compound	space group	system	method	remark	substitutional energy [eV]
ordered GeS0.5Te0.5	Pmc21, orthorhombic	Al incorporated on the Ge sublattice (next to 1 S), 1 in 16	r2SCAN	doubtful: it includes the strain energy of another functional's geometry	-0.3
pentatantalum trisilicide	Fmmm, orthorhombic	Cd incorporated on the Ta sublattice (4-fold site), 1 in 20	MS0	doubtful: it includes the strain energy of another functional's geometry	3.2